Relaxed structures from a DFT study of Si on As's site at the As core of the perfect 60° dislocation in GaAs (F-43m)

They can include metastable forms and reference structures, such as a clean host or a free molecule. Learned potentials proposed many of the starting structures, and made any amorphous part.

The defect in the dipole's cell (As287Ga288Si, charge -1), relaxed in r2SCAN:
576
Lattice="18.9511 -19.7375 -0.8986 22.6495 19.7375 0.508 0 0 16.0337" pbc="T T T"
As 24.83 -0.431 -0.206
As 23.021 -3.707 0.035
Ga 18.363 -2.884 0.041
Ga 25.324 -2.868 0.033
As 16.126 -3.754 0.121
As 20.649 -16.862 0.192
Ga 23.033 -16.03 0.185
As 23.192 -13.56 0.227
Ga 25.556 -12.766 0.248
As 25.606 -10.273 0.235
Ga 20.929 -9.452 0.222
As 20.876 -6.991 0.172
As 27.956 -6.918 0.219
Ga 16.276 -6.196 0.234
Ga 23.182 -6.171 0.153
As 30.332 -3.434 0.197
Ga 11.648 -3.047 0.238
Ga 16.125 -16.039 0.253
As 16.279 -13.586 0.314
Ga 18.582 -12.74 0.255
As 18.625 -10.284 0.262
Ga 27.951 -9.438 0.282
Ga 30.296 -5.991 0.281
Ga 14.083 -9.512 0.387
As 14.036 -7.101 0.397
As 11.786 -10.287 0.491
Ga 32.868 -2.737 0.493
Ga 9.477 -6.359 0.591
As 40.421 -0.439 0.646
As 7.163 -7.046 0.697
As 9.47 -3.977 0.691
As 33.492 -0.317 0.731
Ga 35.901 0.447 0.681
Ga 5.182 -2.852 0.842
As 36.46 2.868 0.826
Ga 34.445 7.046 0.946
As 5.745 -0.431 1.03
Ga 1.198 0.438 1.019
Ga 8.179 0.369 1.049
Ga 32.139 3.971 1
As 32.132 6.359 1.049
As 8.838 2.775 1.13
As 29.902 3.112 1.139
Ga 29.814 10.286 1.147
Ga 27.564 7.08 1.234
As 27.522 9.499 1.246
Ga 11.374 3.503 1.32
As 11.316 6.035 1.28
Ga 13.661 6.934 1.344
As 13.658 9.454 1.287
Ga 22.976 10.287 1.345
Ga 25.334 13.595 1.323
Ga 25.449 3.749 1.416
As 18.412 6.161 1.42
As 25.316 6.193 1.351
Ga 20.716 6.99 1.409
As 20.672 9.45 1.376
Ga 16.002 10.278 1.355
As 23.028 12.742 1.37
As 16.06 12.765 1.356
Ga 18.421 13.56 1.393
As 18.614 16.023 1.45
As 25.507 16.047 1.398
As 16.272 2.846 1.498
As 23.218 2.863 1.517
Ga 18.571 3.695 1.514
Ga 20.99 16.863 1.45
As 14.475 -0.512 1.667
Ga 16.708 0.4 1.729
As 21.404 -0.439 1.806
As 28.273 -0.355 1.787
Ga 23.648 0.427 1.767
Ga 21.811 -2.883 2.018
As 19.539 -3.722 2.061
As 26.606 -3.655 2.081
Ga 14.928 -2.928 2.088
Ga 28.949 -2.768 2.133
Ga 30.267 0.909 2.07
As 17.201 -16.888 2.242
Ga 19.538 -16.022 2.202
Ga 22.042 -12.732 2.231
As 22.094 -10.266 2.228
Ga 24.424 -9.45 2.229
As 17.428 -7.014 2.238
As 24.389 -6.974 2.173
Ga 19.707 -6.175 2.176
Ga 26.716 -6.136 2.201
As 19.711 -13.563 2.25
Ga 15.189 -12.744 2.338
As 29.116 -10.308 2.31
Ga 17.489 -9.46 2.275
As 31.472 -6.884 2.317
As 12.72 -3.813 2.303
As 15.211 -10.315 2.374
Ga 12.863 -6.234 2.374
Ga 10.643 -9.512 2.519
Ga 33.848 -6.12 2.456
As 34.005 -3.635 2.503
As 10.613 -7.113 2.571
Ga 36.44 -2.862 2.559
Ga 6.081 -6.201 2.728
Ga 8.482 -3.095 2.746
As 36.954 -0.432 2.671
Ga 39.334 0.419 2.651
As 6.171 -3.769 2.823
Ga 32.569 0.733 2.782
Ga 35.464 3.791 2.851
As 35.541 6.213 2.93
As 9.101 -0.731 3.03
As 2.271 -0.415 3.014
Ga 4.664 0.432 3.03
As 33.173 3.088 2.973
As 5.211 2.865 3.087
Ga 7.66 3.629 3.132
Ga 30.999 7.122 3.077
As 30.967 9.523 3.129
Ga 28.763 3.91 3.162
As 7.76 6.121 3.163
As 28.721 6.316 3.22
Ga 10.136 6.903 3.262
As 24.114 9.46 3.342
Ga 12.486 10.322 3.272
Ga 26.396 10.312 3.267
As 26.429 12.747 3.31
As 12.682 2.718 3.361
As 26.601 2.917 3.427
As 14.883 6.13 3.374
As 21.885 6.164 3.418
Ga 17.21 6.971 3.41
Ga 24.163 7.012 3.36
As 17.179 9.449 3.368
Ga 19.508 10.267 3.38
As 19.568 12.732 3.393
Ga 21.898 13.565 3.383
As 22.092 16.022 3.442
Ga 24.429 16.891 3.415
As 19.773 2.86 3.545
Ga 15.001 3.644 3.458
Ga 22.044 3.707 3.506
Ga 13.197 0.254 3.557
Ga 27.053 0.503 3.744
As 17.918 -0.443 3.777
As 24.837 -0.43 3.813
Ga 20.174 0.413 3.756
As 23.026 -3.708 4.05
Ga 18.335 -2.881 4.032
Ga 25.329 -2.868 4.046
As 16.093 -3.747 4.113
As 20.643 -16.863 4.195
Ga 23.027 -16.022 4.193
As 23.19 -13.554 4.233
As 25.606 -10.269 4.244
Ga 20.932 -9.454 4.234
As 20.88 -6.994 4.186
As 27.957 -6.918 4.23
Ga 16.265 -6.189 4.235
Ga 23.185 -6.172 4.166
As 30.334 -3.434 4.207
Ga 16.127 -16.044 4.263
As 16.282 -13.592 4.326
Ga 25.554 -12.76 4.261
Ga 18.584 -12.742 4.265
As 18.628 -10.286 4.274
Ga 27.952 -9.438 4.297
Ga 30.297 -5.991 4.291
Ga 14.068 -9.471 4.374
As 14.005 -7.045 4.366
Ga 11.656 -3.033 4.377
As 11.155 -0.657 4.398
As 11.785 -10.282 4.503
Ga 32.87 -2.738 4.502
Ga 9.476 -6.363 4.606
As 40.399 -0.442 4.641
As 7.162 -7.045 4.712
As 9.473 -3.982 4.72
As 33.498 -0.317 4.741
Ga 35.907 0.446 4.69
As 36.461 2.868 4.834
Ga 5.17 -2.857 4.853
As 5.714 -0.442 5.035
Ga 8.162 0.319 5.021
Ga 1.162 0.442 5.007
Ga 32.14 3.974 5.009
Ga 34.447 7.049 4.956
As 8.827 2.743 5.136
As 29.905 3.114 5.149
As 32.134 6.363 5.057
Ga 27.563 7.08 5.242
Ga 29.816 10.286 5.156
Ga 11.356 3.451 5.314
As 11.314 6.005 5.284
As 13.654 9.445 5.296
As 27.523 9.499 5.255
Ga 25.33 13.59 5.33
Ga 25.446 3.746 5.425
As 18.405 6.154 5.429
As 25.315 6.19 5.361
Ga 13.65 6.922 5.355
Ga 20.71 6.984 5.417
As 20.667 9.445 5.385
Ga 15.997 10.271 5.364
Ga 22.972 10.283 5.353
As 23.025 12.738 5.377
As 16.057 12.759 5.364
Ga 18.416 13.556 5.4
As 25.499 16.04 5.402
As 16.257 2.836 5.508
As 23.213 2.861 5.526
Ga 18.557 3.688 5.523
As 18.608 16.019 5.455
Ga 20.982 16.859 5.453
As 14.464 -0.527 5.673
Ga 16.695 0.389 5.737
As 21.365 -0.439 5.803
As 28.282 -0.355 5.797
Ga 23.62 0.423 5.768
Ga 21.794 -2.881 6.019
As 19.518 -3.715 6.058
As 26.61 -3.655 6.091
Ga 14.932 -2.929 6.109
Ga 28.953 -2.768 6.145
Ga 30.273 0.912 6.082
Ga 19.541 -16.027 6.211
Ga 22.045 -12.737 6.243
As 22.097 -10.27 6.239
Ga 24.426 -9.453 6.241
As 17.417 -7.008 6.241
As 24.392 -6.977 6.184
Ga 19.697 -6.17 6.179
Ga 26.718 -6.135 6.211
As 17.205 -16.895 6.25
As 19.714 -13.567 6.26
Ga 15.185 -12.729 6.337
As 29.117 -10.324 6.319
Ga 17.484 -9.455 6.28
As 31.471 -6.889 6.326
As 15.2 -10.294 6.362
Ga 12.871 -6.267 6.397
As 12.745 -3.856 6.378
Ga 10.639 -9.512 6.532
Ga 33.847 -6.123 6.464
As 34.006 -3.638 6.512
As 10.61 -7.116 6.588
Ga 36.441 -2.864 6.568
Ga 6.071 -6.203 6.741
As 36.96 -0.434 6.681
Ga 39.343 0.414 6.664
As 6.153 -3.775 6.833
Ga 8.46 -3.09 6.77
Ga 32.575 0.735 6.79
Ga 35.467 3.793 6.859
As 35.542 6.215 6.939
As 2.209 -0.419 6.999
Ga 4.571 0.444 6.992
As 33.176 3.09 6.981
As 8.997 -0.719 7.077
As 5.199 2.86 7.086
Ga 7.657 3.615 7.142
Ga 30.998 7.121 7.085
As 30.965 9.521 7.139
Ga 28.762 3.909 7.17
As 7.757 6.112 7.166
As 28.719 6.316 7.229
Ga 10.137 6.877 7.271
As 24.11 9.456 7.35
Ga 12.483 10.315 7.281
Ga 26.392 10.309 7.275
As 26.421 12.742 7.319
As 12.663 2.7 7.368
As 26.6 2.916 7.434
As 14.874 6.117 7.384
As 21.881 6.159 7.427
Ga 17.2 6.962 7.42
Ga 24.159 7.008 7.368
As 17.173 9.44 7.377
Ga 19.502 10.261 7.389
As 19.562 12.726 7.4
Ga 21.891 13.56 7.389
As 22.078 16.016 7.447
Ga 24.412 16.883 7.416
Ga 14.983 3.629 7.471
Ga 22.037 3.703 7.514
Ga 13.135 0.233 7.554
As 19.764 2.857 7.554
Ga 27.047 0.501 7.745
As 17.887 -0.444 7.8
As 24.83 -0.431 7.809
Ga 20.15 0.41 7.768
Ga 18.332 -2.88 8.043
Ga 25.323 -2.869 8.049
As 16.093 -3.746 8.133
As 23.018 -3.708 8.05
As 20.645 -16.867 8.207
Ga 23.029 -16.034 8.202
As 23.192 -13.564 8.244
Ga 20.93 -9.453 8.239
As 20.875 -6.992 8.188
As 27.958 -6.921 8.237
Ga 16.263 -6.188 8.247
Ga 23.181 -6.171 8.17
As 30.337 -3.436 8.216
Ga 16.129 -16.045 8.266
As 16.283 -13.592 8.321
Ga 25.558 -12.771 8.268
Ga 18.585 -12.743 8.271
As 18.626 -10.286 8.277
As 25.608 -10.277 8.253
Ga 27.953 -9.442 8.301
Ga 30.298 -5.993 8.3
Ga 14.072 -9.487 8.384
As 14.011 -7.067 8.384
Ga 11.614 -3.026 8.398
As 11.084 -0.656 8.405
As 11.784 -10.284 8.514
Ga 32.873 -2.738 8.511
Ga 9.468 -6.355 8.62
As 7.157 -7.048 8.721
As 9.441 -3.978 8.749
As 40.409 -0.444 8.66
As 33.502 -0.317 8.749
Ga 35.911 0.445 8.699
As 36.463 2.867 8.842
Ga 5.137 -2.869 8.861
As 5.545 -0.441 8.994
Ga 1.178 0.437 9.032
Ga 32.14 3.972 9.017
Ga 34.446 7.048 8.965
Ga 7.925 0.243 9.052
As 8.779 2.68 9.13
As 32.132 6.36 9.066
As 29.904 3.112 9.155
Ga 29.813 10.286 9.166
Ga 11.316 3.384 9.332
As 11.309 5.967 9.297
Ga 27.561 7.08 9.25
As 13.65 9.435 9.305
As 27.521 9.498 9.263
Ga 25.318 13.583 9.339
Ga 25.446 3.746 9.431
As 18.399 6.146 9.438
As 25.314 6.19 9.368
Ga 13.637 6.906 9.365
Ga 20.704 6.978 9.426
As 20.662 9.439 9.393
Ga 15.993 10.266 9.372
Ga 22.966 10.277 9.361
As 23.015 12.732 9.385
As 16.055 12.756 9.372
Ga 18.415 13.554 9.408
As 25.474 16.03 9.408
As 16.243 2.825 9.52
As 23.213 2.862 9.532
Ga 18.545 3.678 9.534
As 18.608 16.018 9.465
Ga 20.983 16.858 9.465
As 14.38 -0.532 9.755
As 21.376 -0.44 9.799
As 28.275 -0.356 9.801
Ga 16.632 0.371 9.762
Ga 23.627 0.424 9.769
Ga 21.796 -2.882 10.026
As 19.521 -3.715 10.065
As 26.605 -3.656 10.096
Ga 14.926 -2.923 10.127
Ga 28.949 -2.77 10.148
Ga 30.269 0.907 10.082
Ga 19.541 -16.029 10.222
Ga 22.044 -12.738 10.249
As 22.094 -10.271 10.245
Ga 24.424 -9.454 10.246
As 17.423 -7.011 10.247
As 24.388 -6.977 10.19
Ga 19.7 -6.17 10.184
Ga 26.715 -6.137 10.215
As 17.203 -16.889 10.26
As 19.713 -13.568 10.268
Ga 15.191 -12.749 10.34
As 29.117 -10.323 10.324
Ga 17.488 -9.459 10.286
As 31.473 -6.888 10.333
As 15.213 -10.321 10.36
Ga 12.861 -6.281 10.402
As 12.746 -3.872 10.371
Ga 10.636 -9.512 10.542
Ga 33.849 -6.122 10.472
As 34.009 -3.637 10.521
As 10.599 -7.116 10.602
Ga 36.445 -2.863 10.578
Ga 6.071 -6.188 10.746
As 36.964 -0.433 10.692
Ga 39.348 0.417 10.678
As 6.169 -3.764 10.832
Ga 8.449 -2.948 10.768
Ga 32.572 0.732 10.795
As 9.112 -0.634 10.928
Ga 35.465 3.789 10.866
As 35.542 6.21 10.945
As 2.23 -0.42 11.036
As 33.174 3.086 10.988
Ga 4.603 0.431 11.052
As 5.203 2.853 11.101
Ga 7.669 3.601 11.132
Ga 30.996 7.119 11.094
As 30.963 9.518 11.148
Ga 28.761 3.908 11.177
As 7.759 6.102 11.177
As 28.718 6.314 11.236
Ga 10.135 6.881 11.266
Ga 12.483 10.316 11.286
Ga 26.392 10.312 11.283
As 26.423 12.746 11.325
As 12.66 2.629 11.405
As 26.599 2.916 11.441
As 14.871 6.108 11.391
As 21.883 6.162 11.434
Ga 17.197 6.959 11.427
Ga 24.161 7.01 11.376
As 17.172 9.439 11.384
As 24.111 9.458 11.357
Ga 19.501 10.261 11.396
As 19.562 12.726 11.409
Ga 21.891 13.561 11.399
Ga 24.413 16.884 11.431
Ga 14.965 3.612 11.483
Ga 22.041 3.706 11.521
As 22.079 16.017 11.46
As 19.77 2.858 11.56
As 17.918 -0.441 11.792
As 24.829 -0.431 11.816
Ga 13.284 0.177 11.841
Ga 20.172 0.411 11.761
Ga 27.046 0.501 11.752
As 16.102 -3.746 12.14
As 23.018 -3.707 12.058
Ga 18.339 -2.877 12.051
Ga 25.322 -2.869 12.056
As 20.646 -16.865 12.22
Ga 23.031 -16.034 12.21
Ga 20.929 -9.453 12.247
As 20.875 -6.992 12.197
As 27.956 -6.92 12.244
Ga 23.18 -6.171 12.178
As 30.334 -3.434 12.222
Ga 16.127 -16.042 12.279
As 16.28 -13.589 12.337
As 23.192 -13.563 12.253
Ga 25.557 -12.77 12.272
Ga 18.583 -12.743 12.279
As 18.625 -10.286 12.286
As 25.606 -10.276 12.26
Ga 27.951 -9.441 12.306
Ga 16.268 -6.19 12.252
Ga 30.296 -5.992 12.306
Ga 14.084 -9.523 12.375
As 14.035 -7.115 12.358
As 11.786 -10.292 12.518
Ga 11.708 -3.159 12.461
Ga 32.871 -2.738 12.518
Ga 9.458 -6.331 12.63
As 7.154 -7.047 12.726
As 9.448 -3.948 12.719
As 40.415 -0.44 12.677
Ga 35.91 0.446 12.708
Ga 5.154 -2.854 12.85
As 11.295 -0.816 12.765
As 33.499 -0.317 12.756
Ga 8.141 0.262 12.943
As 36.462 2.867 12.851
As 5.691 -0.446 13.028
Ga 32.138 3.97 13.024
Ga 34.444 7.042 12.971
Ga 1.188 0.436 13.057
As 8.822 2.712 13.147
As 32.131 6.357 13.073
As 29.902 3.112 13.163
Ga 29.812 10.286 13.173
Ga 11.339 3.45 13.318
As 11.316 6.003 13.298
Ga 27.562 7.079 13.258
As 13.655 9.446 13.311
As 27.52 9.498 13.27
Ga 25.326 13.591 13.345
Ga 25.447 3.746 13.44
As 18.411 6.163 13.445
As 25.314 6.19 13.376
Ga 13.651 6.924 13.367
Ga 20.714 6.99 13.433
As 20.669 9.45 13.4
Ga 15.999 10.273 13.379
Ga 22.972 10.285 13.369
As 23.022 12.739 13.393
As 16.059 12.761 13.381
Ga 18.419 13.557 13.418
As 25.489 16.039 13.417
As 16.273 2.836 13.523
As 23.214 2.862 13.54
Ga 18.563 3.699 13.538
As 18.613 16.021 13.476
Ga 20.988 16.861 13.478
As 21.376 -0.437 13.812
As 28.274 -0.357 13.809
Ga 16.806 0.399 13.809
Ga 23.628 0.423 13.778
As 14.604 -0.485 13.867
Ga 21.799 -2.879 14.036
As 19.526 -3.716 14.075
As 26.605 -3.655 14.104
Ga 14.956 -2.924 14.146
Ga 30.267 0.908 14.09
Ga 19.54 -16.025 14.231
As 24.389 -6.976 14.197
Ga 19.7 -6.17 14.194
Ga 26.715 -6.136 14.223
Ga 28.948 -2.77 14.157
As 17.202 -16.888 14.27
As 19.712 -13.565 14.277
Ga 22.043 -12.736 14.257
As 22.094 -10.269 14.253
As 29.117 -10.314 14.332
Ga 17.485 -9.459 14.296
Ga 24.424 -9.454 14.254
As 17.422 -7.012 14.257
As 31.472 -6.885 14.341
Ga 15.187 -12.736 14.357
As 15.204 -10.305 14.385
Ga 12.925 -6.407 14.405
As 12.849 -4.037 14.385
Ga 10.633 -9.517 14.543
Ga 33.849 -6.12 14.481
As 34.007 -3.635 14.529
As 10.616 -7.123 14.591
Ga 36.443 -2.862 14.587
As 36.96 -0.432 14.702
Ga 39.344 0.418 14.688
Ga 6.066 -6.205 14.753
As 6.136 -3.777 14.836
Ga 8.433 -3.078 14.775
Ga 32.568 0.733 14.803
Ga 35.464 3.791 14.875
As 2.276 -0.418 15.048
Ga 4.671 0.428 15.048
As 33.173 3.087 14.997
As 35.541 6.212 14.954
As 8.948 -0.683 15.058
As 5.213 2.861 15.111
Ga 7.665 3.613 15.13
Ga 30.996 7.115 15.101
Si 11.298 -0.946 15.158
Ga 28.76 3.907 15.186
As 7.761 6.111 15.185
As 28.717 6.313 15.245
As 30.961 9.514 15.154
Ga 10.135 6.894 15.271
Ga 12.486 10.321 15.294
Ga 26.392 10.31 15.291
As 26.419 12.743 15.334
As 12.693 2.791 15.403
As 14.894 6.148 15.396
As 21.886 6.167 15.442
Ga 17.217 6.984 15.435
Ga 24.163 7.013 15.385
As 17.184 9.458 15.393
As 24.112 9.46 15.366
Ga 19.512 10.272 15.406
As 19.57 12.736 15.419
Ga 21.9 13.568 15.409
Ga 24.431 16.89 15.442
As 26.599 2.915 15.451
Ga 15.026 3.667 15.484
Ga 22.047 3.712 15.53
As 22.093 16.023 15.471
As 19.779 2.863 15.568
Ga 13.172 0.369 15.707
As 17.985 -0.445 15.845
Ga 20.22 0.422 15.804
Ga 27.047 0.5 15.762
